formula & space group & theory & HSE06 direct–fundamental gap difference including SOC [eV] & HSE06 band gap reduction due to spin-orbit coupling [eV] \\
\hline
HfSnO$_4$ & Cmmm, orthorhombic & HSE06 with spin-orbit coupling & 0.00 & -0.01 \\
HgZn$_3$Se$_4$ & P$\bar{4}$3m, cubic & HSE06 with spin-orbit coupling & 0.00 & 0.14 \\